Computed values

Within one-shot HSE06 on r2SCAN+rVV10 orbitals and geometries, a free-standing (010) slab of polar orthorhombic (Pca21) Hf0.5Zr0.5O2 with 8 cation layers (c as the polar axis, Hf layers alternating with Zr layers, each surface carrying 2 adsorbed H2O per 27 Å²) (remark: not checked against measurements) is found to have an energy relative to the bulk monoclinic (P21/c) phase and free H2O at 0 K of 61.2 meV per cation and an energy of the crystal that it was cut from relative to the bulk monoclinic (P21/c) phase of 66.1 meV per cation. a free-standing (101) slab of tetragonal (P42/nmc) ZrO2 with 5 cation layers (reference cell for hkl: 3.6 × 3.6 × 5.2 Å, adsorbate loading per face: 6 H2O per 45 Å²) was studied in r2SCAN+rVV10 (remark: not checked against measurements), where its energy relative to the bulk monoclinic (P21/c) phase and free H2O at 0 K equals -184.7 meV per cation and its energy of the crystal that it was cut from relative to the bulk monoclinic (P21/c) phase equals 60.9 meV per cation. Within one-shot HSE06 on r2SCAN+rVV10 orbitals and geometries, a free-standing (100) slab of polar orthorhombic (Pca21) HfO2 with 6 cation layers (polar c axis, coverage of 3 H2O per 25 Å² on each face) (remark: not checked against measurements) is found to have an energy relative to the bulk monoclinic (P21/c) phase and free H2O at 0 K of -13.7 meV per cation and an energy of the crystal that it was cut from relative to the bulk monoclinic (P21/c) phase of 71.9 meV per cation.